DFT results

Q: What does harmonic transition-state theory on r2SCAN+rVV10//rev-vdW-DF2 give for HCOOH(ad) → CHOH(ad) + O(ad) on Cp/Mo(110) (Cp precoverage 2.3 × 10¹⁴ cm⁻²) (1.75 nm² cell) (remark: the same calculation in rev-vdW-DF2 missed its lab check on clean surfaces' barriers; the barrier may be too high, as the path starts above the reactants' lowest state)?
A: The log10 of the forward rate constant in s⁻¹ (200 °C) is 7.6, the log10 of the forward rate constant in s⁻¹ (300 °C) is 8.6, the log10 of the forward rate constant in s⁻¹ (400 °C) is 9.2 and the log10 of the backward rate constant in s⁻¹ (300 °C, per site at unit coverages) is -3.9.

Task: estimate the HSE06 (partly with r2SCAN force constants) + T-matrix and Boltzmann transport result for a vacancy on the Ga sublattice of beta-gallium oxide (space group C2/m) (octahedral Ga site, charge -3, no free-carrier scattering, 1e20 defects/cm³, averaged over directions) (remark: the same calculation in r2SCAN missed its lab check on dopants that give free carriers; the defect's scattering is probably a little low; a lower structure may have been missed; this charge state may not be the stable one).
Answer: lattice thermal conductivity at 200 K 18.2 W/(m K), lattice thermal conductivity at 400 K 9.53 W/(m K) and lattice thermal conductivity at 600 K 6.63 W/(m K)

Task: estimate the PBEsol at r2SCAN's lattice result for an O atom occupying a C lattice site next to a Ge atom occupying a Si lattice site in 4H-silicon carbide (4H polytype, charge +2, C3v symmetry, atom: the defect's O, with 3 Si and 1 Ge as neighbours).
Answer: single-atom (Einstein) wavenumber (stiffest axis, with all other atoms held) 407 cm-1

Q: What does B3LYP-D4/C-PCM give for the first transition state in the aqueous cleavage of the Si-C bond of Si(OH)3-C(SiH3)3 (a cluster model of SiC or SiCO) by HF2⁻ (3 further explicit waters, etchant at 1 mol/L, associative path; at this point: Si-F forms)?
A: The Si-C distance (bond to the leaving group) is 1.874 Å, the magnitude of the imaginary frequency is 109 cm-1, the Si-F distance (forming bond) is 2.362 Å and the angle between the forming bond and the bond to the leaving group is 83 degrees.

Task: estimate the r2SCAN-D4//ωB97X-D3(BJ) result for the gas-phase dissociative ionization e⁻ + HNEtMe → NHEt + CH3⁺ + 2 e⁻ (parent molecule: ethylmethylamine).
Answer: thermochemical threshold energy at 0 K 13.21 eV

Task: estimate the PBEsol on HSE06 geometries result for the C interstitial next to substitutional Sn in silicon (charge -1, spin 1/2, about Cs symmetry) (remark: probably depends on the cell's size).
Answer: net spin on all the C atoms 0.00 electrons, net spin on all the Si atoms 0.97 electrons and net spin on all the Sn atoms 0.03 electrons

Task: estimate the DFT-r2SCAN result for an In atom (bonded to 6 O; 3.85 Å from the defect) at an O vacancy holding one H (charge -1; as H on metal; the missing O was bonded to 1 In and 2 Ga; nearest metals Ga at 1.6 Å, In at 2.3 Å, Ga at 2.6 Å, Zn at 3.5 Å and Ga at 3.5 Å) in InGaZnO4 in a low-density amorphous state at 5.53 g/cm³ (remark: not checked against measurements; a learned potential made the glass; metals trap two of the electrons, and in HSE06 such forms are almost never as stable as charge +1; includes a lasting rearrangement of the glass; without the cell's charged background, about 0.2 eV higher per unit of positive charge; with the core hole its sign may differ).
Answer: initial-state In 1s binding-energy shift (relative to its element's mean in the defect-free film) -0.10 eV and initial-state In 1s binding-energy shift (relative to the same atom without the defect) 0.00 eV

Task: estimate the r2SCAN molecular dynamics result for the O recoil in alumina (corundum structure, bonded to 4 Al, 190-atom cell at 0 K, kicked along [-0.77 -0.23 1 0.05], 53° from pointing at a bonded neighbour, on a line that passes 0.6 Å from the O atom 2.5 Å ahead) (remark: this method missed its lab check in oxides).
Answer: threshold displacement energy (for any lasting damage) 23.7 eV and threshold displacement energy (for a Frenkel pair, not necessarily of the struck atom) 23.7 eV